Task: estimate the r²SCAN result for (111) cleavage through a layer of substitutional Ag on Al sites in cubic Al [#225] (3.63 Ag per nm² or 1 per 4 primitive cells of the plane, neutral cell, cut between atomic planes 2.30 Å apart) (remark: not checked against measurements).
Answer: W_sep(with Ag) − W_sep(pure) per Ag atom for rigid cleavage -0.32 eV, maximum traction under rigid separation 12.2 GPa and relative change in cohesive strength (peak traction) vs. the pure crystal -10.0 %

Task: estimate the optB88-vdW//rev-vdW-DF2 result for the decomposition CH₃CH₂CH₂* → CH₃CHCH₂* + H* over Al-terminated γ-TiAl(110) (remark: not checked against measurements).
Answer: reaction energy relative to isolated adsorbed species, without coadsorbate interactions 0.05 eV

Task: estimate the r²SCAN result for H on O's site in wurtzite BeO [P63mc] (charge +1).
Answer: H self-force constant along the softest principal axis 4.0 eV/Å², H self-force constant in the principal direction of intermediate stiffness 4.4 eV/Å² and on-site IFC of H (stiffest axis) 4.4 eV/Å²

Q: What does ωB97X-D3(BJ) give for gaseous WO2(OH)⁺ (singlet, cation of: hydroxodioxotungsten)?
A: The W partial atomic charge (Hirshfeld) is 1.34 e, the charge from Hirshfeld population analysis on each terminal O bound to the central W is -0.20 e and the sum of Hirshfeld atomic charges over the OH ligand is 0.05 e.

Q: What does transition-state theory on HSE06-D3(BJ)//r2SCAN+rVV10 with a ωB97M-V cluster correction give for the etch step (*O)SiF3 + CHF3(g) → *OCHF2 + SiF4(g) (CHF3 breaking the last Si-O back bond; once the site has reacted with 1 HF) on amorphous SiO₂ surface with 4.1 fluorine atoms per square nanometer (at the Si that starts bonded to F at 1.56, F at 1.57, F at 1.57 and O at 1.61 Å, whose 1.61 Å bond breaks, 1.45 nm² cell) (remark: r2SCAN+rVV10 missed its lab check on barriers; one patch of a glass that a learned potential made; one site of one small amorphous model; the surface is metastable, as it has a lower form)?
A: The log10 of the reaction rate per free site in s⁻¹ from the gas phase at 1 Torr and 25 °C is -40.2, the log10 of the reaction rate per free site in s⁻¹ from the gas phase at 1 Torr and 250 °C is -22.6, the log10 of the reaction rate per free site in s⁻¹ from the gas phase at 1 Torr and 600 °C is -13.1, the log10(k/s⁻¹) for barrier crossing from the adsorbed state at 25 °C is -31.0 and the log10(k/s⁻¹) for barrier crossing from the adsorbed state at 250 °C is -12.6.

Task: estimate the GGA-PBEsol result for wurtzite-type GaN with lutetium substituted on 33.3% of the cation sites (stress-free, one quasi-random Ga32Lu16N48 cell, single domain) (remark: the same calculation in r2SCAN+rVV10 missed its lab check).
Answer: d33 piezoelectric coefficient 14.5 pm/V, d31 piezoelectric coefficient -6.0 pm/V, d15 piezoelectric coefficient -4.1 pm/V and film piezoelectric modulus d33,f under substrate clamping, along c 8.04 pm/V

Q: What does DD-PBE0 on HSE06 geometries give for the Zr vacancy (V_Zr) in monoclinic hafnium zirconium oxide HfZrO₄ [#7] (polar orthorhombic phase, Hf and Zr in alternate (001) planes, charge -3, spin 1/2, about C1 symmetry, nucleus: Zr with 7 O at 2.01 to 2.28 Å, 2.13 Å from the atom with the most spin) (remark: this charge is never the stable one; the isotropic part lacks core polarization)?
A: The Zr-91 spin-dipolar hyperfine constant A_dip (A∥ = A_iso + 2A_dip) is -1.28 MHz.

Task: estimate the r2SCAN+rVV10 result for B-substituted Al₀.₇₅Sc₀.₂₅N in the layered hexagonal phase, kept flat, with B at 8.33% cation-site occupancy (clamped to the wurtzite phase's (0001) plane at +1% biaxial strain, one quasi-random Al32Sc12B4N48 cell).
Answer: average effective coordination number of N 3.3 and average bond distance of N to its bonded neighbors 1.838 Å

Task: estimate the harmonic transition-state theory on r2SCAN+rVV10//rev-vdW-DF2 result for the surface step Mo(CH₂CHCHCH₂)₂* + O* → Mo(CH₂CHCHCH₂)(CH₂CHCCH₂)* + OH* on the (110) face of molybdenum (remark: the same calculation in rev-vdW-DF2 missed its lab check on barriers; the barrier may be far too high, as the path may not begin at the reactant's lowest pose).
Answer: 200 °C forward rate constant per site at unit coverages, log10(k/s⁻¹) -5.7, 300 °C forward rate constant per site at unit coverages, log10(k/s⁻¹) -2.3, 400 °C forward rate constant per site at unit coverages, log10(k/s⁻¹) 0.0 and log10 of the reverse rate coefficient in s⁻¹ per surface site at 300 °C, for unit coverages of the reacting species 4.6

Q: What does HSE give for P on Si's site next to a vacancy of Si in 4H-SiC [P63mc] (4H polytype, charge -1, spin 1, on the hexagonal site of Si and the quasi-cubic site of Si, about Cs symmetry)?
A: The spin population summed over all C atoms is 1.90 electrons, the spin population summed over all P atoms is 0.00 electrons and the spin population summed over all Si atoms is 0.10 electrons.

Task: estimate the LAK ΔSCF on r2SCAN geometries result for a Ga atom (neighbours O at 1.81, 1.83 and 1.85 Å; H at 1.64 Å; nearest metal Ga at 2.99 Å; 1.63 Å from the defect) at an O vacancy holding one H (charge +1; as H on metal; the missing O was bonded to 2 In and 1 Ga; nearest metals Ga at 1.6 Å, In at 2.1 Å, In at 2.9 Å, In at 3.1 Å and Ga at 3.2 Å) in amorphous indium gallium zinc oxide with an atomic ratio of In:Ga:Zn = 4:2:3 (remark: not checked against measurements; a learned potential made the glass; without the cell's charged background, about 0.2 eV higher per unit of positive charge).
Answer: ΔE_B(Ga 2p) with respect to the pristine-film Ga average 0.18 eV

Task: estimate the HSE06 ΔSCF on r2SCAN+rVV10 geometries result for an O atom (bonded to C, and to Si of the surface) of intact adsorbed acetylacetone (enol) on clean Si(100)-p(2×2) surface with asymmetric dimers (coverage 0.85 per nm²) (remark: not checked against measurements; at best metastable, as a reacted form is lower).
Answer: ΔE_B(O 1s) vs. C-bound O in Hacac(g) -0.32 eV